CdZnSe2 (space group Pmn2_1), selenium-site fluorine, 2a (0, 0.1, 0.61)
functional: r²SCAN+rVV10 with HSE06 band edges
(+1/−1) level relative to the valence band maximum: 1.42 eV
(+1/−1) level's depth below the conduction band minimum: 0.43 eV

beta-Si3N4 (space group P63/m), C on Si's site next to Ge on Si's site
functional: PBE0
remark: the host may rearrange around C_Si–Ge_Si(-4); some electrons of C_Si–Ge_Si(-4) may be the host's own; C_Si–Ge_Si(-4) may not be converged
(−2/−4) level relative to the valence band maximum: 5.52 eV

BaGe2As2 (space group P4_2mc), arsenic-site tellurium
functional: r²SCAN+rVV10 with HSE06 band edges
(+1/0) level relative to the valence band maximum: 0.69 eV
(+1/0) level's depth below the conduction band minimum: 0.01 eV

4H-SiC (space group P63mc), P on C's site next to Sc on Si's site
functional: DFT-r2SCAN
(+1/0) level relative to the valence band maximum: 0.06 eV

Si, pair made of a substitutional boron dopant and a substitutional sulfur dopant
functional: DFT-r2SCAN
(+1/0) level relative to the valence band maximum: 0.52 eV

ZnSn2O5 (space group Cmcm), zinc-site aluminum
functional: DFT-HSE06
(+1/0) level relative to the valence band maximum: 2.72 eV
(+1/0) level's depth below the conduction band minimum: 0.02 eV

Li2In2SiSe6 (space group Cc), indium-site tin, 4a (0.02, 0.4, 0.31)
functional: DFT-HSE06
(+1/0) level relative to the valence band maximum: 1.71 eV
(+1/0) level's depth below the conduction band minimum: 0.74 eV
(0/−1) level relative to the valence band maximum: 1.86 eV
(0/−1) level's depth below the conduction band minimum: 0.60 eV

Al2O3 (space group Pbcn), oxygen-site sulfur, on the 8d position, fractional coordinates 0.15, 0.39, 0.4
functional: r²SCAN with HSE06 band edges
remark: further charges may be stable
(+4/+2) level relative to the valence band maximum: 1.11 eV
(+4/+2) level's depth below the conduction band minimum: 6.38 eV
(+2/+1) level relative to the valence band maximum: 1.87 eV
(+2/+1) level's depth below the conduction band minimum: 5.62 eV
(+1/0) level relative to the valence band maximum: 2.05 eV
(+1/0) level's depth below the conduction band minimum: 5.44 eV

CaMg2N2 (space group P-3m1), hydrogen interstitial
functional: r²SCAN with HSE06 band edges
remark: further charges may be stable
(+1/−1) level relative to the valence band maximum: 2.38 eV
(+1/−1) level's depth below the conduction band minimum: 0.87 eV

HfZrO4 (space group P2_1), native zirconium interstitial
functional: DFT-HSE06
remark: further charges may be stable
(+1/0) level relative to the valence band maximum: 4.11 eV
(+1/0) level's depth below the conduction band minimum: 1.63 eV

HgCdTeSe (space group R3m), selenium-site fluorine
functional: r²SCAN+rVV10 with HSE06 band edges
(+1/−1) level relative to the valence band maximum: 0.28 eV
(+1/−1) level's depth below the conduction band minimum: 0.12 eV

RbTmP4O12 (space group P2_1/c), oxygen-site chlorine, crystallographic site 4e, x/a = 0.16, y/b = 0.71, z/c = 0.1
functional: DFT-HSE06
remark: 4f levels left out
(+1/−1) level relative to the valence band maximum: 4.35 eV
(+1/−1) level's depth below the conduction band minimum: 3.23 eV

elpasolite Cs2NaScF6, scandium antisite on the sodium site
functional: r²SCAN with HSE06 band edges
(+2/+1) level relative to the valence band maximum: 7.05 eV
(+2/+1) level's depth below the conduction band minimum: 2.40 eV
(+1/0) level relative to the valence band maximum: 8.22 eV
(+1/0) level's depth below the conduction band minimum: 1.22 eV
(0/−1) level relative to the valence band maximum: 8.66 eV
(0/−1) level's depth below the conduction band minimum: 0.78 eV

α-quartz SiO2 (space group P3_221), pair made of silicon-site magnesium and silicon-site magnesium
functional: PBE0
remark: Mg_Si–Mg_Si(-3) may not be converged; Mg_Si–Mg_Si can rearrange into a lower defect
(−2/−3) level relative to the valence band maximum: 5.18 eV

GeS2 (space group I-42d), germanium-site antimony
functional: r²SCAN with HSE06 band edges
(+1/0) level relative to the valence band maximum: 1.73 eV
(+1/0) level's depth below the conduction band minimum: 1.97 eV
(0/−1) level relative to the valence band maximum: 1.97 eV
(0/−1) level's depth below the conduction band minimum: 1.73 eV

Ga3AlO6 (space group P-1), oxygen-site nitrogen, Wyck. 2i, x/a = 0.45, y/b = 0.35, z/c = 0.94
functional: r²SCAN with HSE06 band edges
remark: further charges may be stable
(0/−1) level relative to the valence band maximum: 1.93 eV
(0/−1) level's depth below the conduction band minimum: 2.70 eV